DFT results

With rev-vdW-DF2, we obtain for the band of the antisymmetric As-Cl stretch of Cl bonded to As (one mode per cell) at the reacting site after the step AsCl3(g) → AsCl2* + Cl* (at the two atoms of one dimer (bare Si and bare Si)) on otherwise Cl-terminated Si(001)-2×1 (lateral cell size 2.4 nm²) (remark: the product may have lower forms) an ω_harm of 363 cm^-1.

With rev-vdW-DF2, we obtain for Mo in place of one Si atom 1.9 Å below the Si-terminated PtSi(011) surface (axes b < a < c) (remark: this method missed its lab check on pure metals) an E_f(Mo_Si) with respect to solid Mo and Si of 2.65 eV and a segregation energy E_seg with respect to the same type of site at a depth of 5.1 Å (negative if this site is favoured) of -0.50 eV.

Calculations on AlBrI(ads) → AlI(ads) + Br(ads) on Al-terminated Al3Ti(110) with harmonic transition-state theory on rev-vdW-DF2 (remark: this method missed its lab check on barriers) yield a 200 °C forward rate constant, log10(k/s⁻¹) of 8.8, a 300 °C forward rate constant, log10(k/s⁻¹) of 9.5, a 400 °C forward rate constant, log10(k/s⁻¹) of 9.9 and a log10 of the reverse rate coefficient in s⁻¹ per surface site at 300 °C, for unit coverages of the reacting species of 12.4.

Calculations on Ca at an interstitial site (Ca(i)) in monoclinic ZrO2 (P21/c) (in the lowest-energy configuration along its migration path) with r2SCAN (remark: a rival form or path lies close; not checked against measurements) yield an algebraically smallest eigenvalue of Pij, the elastic dipole tensor, in the +2 charge state with EF at the valence-band edge (positive if the crystal expands) of 8.5 eV, a middle of the three eigenvalues of the elastic dipole P, charge state q = +2, Fermi level pinned at the VBM, P > 0 for expansion of 21.0 eV and a largest elastic dipole eigenvalue at charge +2, Fermi energy at the valence-band maximum (positive if the lattice expands) of 23.3 eV.

With r2SCAN-D4//ωB97X-D3(BJ), we obtain for the gas-phase dissociative electron attachment e⁻ + RuCpMe(CO)2 → RuMe(CO)2⁻ + Cp (remark: not checked against measurements) a thermochemical onset at 0 K of 2.08 eV.

Calculations on the gas-phase dissociative ionization e⁻ + MeCH=NH → CH3CNH + H⁺ + 2 e⁻ (parent molecule: ethanimine) with CCSD(T)//ωB97X-D3(BJ) yield a thermochemical onset at 0 K of 17.66 eV.

Calculations on an O atom (bonded to 1 In and 2 Ga; 3.32 Å from the defect) at an O vacancy (charge 0; the missing O was bonded to 3 Ga; nearest metals Ga at 1.5 Å, Ga at 1.8 Å, Ga at 2.1 Å, Ga at 3.2 Å and Ga at 3.5 Å) in amorphous In-Ga oxide (In:Ga = 1:5) with LAK on r2SCAN geometries (remark: such values missed their lab check; a learned potential made the glass) yield an electric quadrupole coupling constant C_Q of the O-17 nucleus of 4.43 MHz.

Calculations on CH2CHC(O)CHCCHC adsorbed on Ru(0001) with rev-vdW-DF2 (remark: this method missed its lab check) yield a formation energy E_f with respect to gaseous CH4, H2O and H2 of 5.88 eV.

Calculations on HfO2 (polar orthorhombic Pca2₁) doped with Sr on 6.25% of the cation sublattice and charge-balanced by vacancies on 3.12% of O sites (coherently strained (111) film, -2% biaxial, disorder represented by one Hf30Sr2O62 quasirandom cell, single ferroelectric domain, 1-axis long, 3-axis parallel to the fluorite-referenced polarization) with r2SCAN (remark: not checked against measurements) yield a C44 of 88 GPa, a C55 of 78 GPa and a C66 of 105 GPa.

Calculations on the reaction O-MoCl4* + BH3 → O-MoHCl3* + BH2Cl (ligand swap with a co-reactant; following O-H* + MoCl5 → O-MoCl4* + HCl; the grafted Mo is bonded to one O of the surface) on α-cristobalite SiO2(101) with single silanols (one OH per surface Si) at 4.9 per nm² (1.63 nm² slab cell) with r2SCAN+rVV10 yield a zero-point energy correction to the activation energy from the adsorbed state of -0.06 eV, a ZPE correction to the transition state energy, referenced to the separated reactants of 0.08 eV, a zero-point energy correction to the adsorption energy before reaction of 0.15 eV and a ΔZPE of reaction (separated reactants → separated products) of 0.03 eV.

With r2SCAN-D4//ωB97X-D3(BJ), we obtain for the gas-phase dissociative ionization e⁻ + Si(CF3)F2 → Si(CF3)F⁺ + F + 2 e⁻ (remark: not checked against measurements) a thermochemical onset at 0 K of 14.73 eV.

Calculations on the surface reaction cyclo[CH2CH2CH2CHCH](ads) → cyclo[CH2CH2CHCHCH](ads) + H(ads) on NiAl(110) with mixed Al/Ni termination with rev-vdW-DF2 (remark: this method missed its lab check) yield an activation energy from the adsorbed reactant of 1.11 eV and a transition-state energy referenced to the vapour-phase reactant of 0.59 eV.